Calculated properties

Compound & Case & Theory & Remark & Result \\
\hline
monoclinic hafnium(IV) oxide & Tc substitutional on Hf, net magnetization 3 μB (q = 0), 2 μB (q = -1) & HISS & such values missed their lab check & vertical emission energy for radiative capture of an electron by the defect in charge state 0 1.29 eV; vertical photoionization energy for electron emission from charge state -1 3.17 eV \\
α-quartz SiO2 & Na(i) center, overall spin moment 1 μB when the defect charge is 0, 0 μB when it is -1, metastable arrangement when it is 0 & HISS & one charge is never the lowest (negative U); such values missed their lab check & vertical emission energy for radiative capture of an electron by the defect in charge state 0 0.20 eV; vertical photoionization energy for electron emission from charge state -1 5.69 eV; vertical optical emission energy, defect to valence band, charge -1 before capture 3.28 eV; vertical absorption energy for exciting a valence band electron to the defect at charge 0 8.78 eV \\
α-Al2O3 & Sb(Al) center, spin magnetic moments of 0 and 1 μB in charge states +2 and +1, respectively & HISS & one charge is never the lowest (negative U); such values missed their lab check & vertical emission energy for radiative capture of an electron by the defect in charge state +2 2.05 eV; vertical photoionization energy for electron emission from charge state +1 6.27 eV; vertical optical emission energy, defect to valence band, charge +1 before capture 3.17 eV; vertical absorption energy for exciting a valence band electron to the defect at charge +2 7.40 eV \\
Si & Ta(i) center, spin magnetic moments of 1 and 0 μB in charge states 0 and -1, respectively & HSE06 & such energies were too low in their lab check & vertical emission energy for radiative capture of an electron by the defect in charge state 0 0.08 eV; vertical photoionization energy for electron emission from charge state -1 0.23 eV; vertical optical emission energy, defect to valence band, charge -1 before capture 0.90 eV; vertical absorption energy for exciting a valence band electron to the defect at charge 0 1.05 eV \\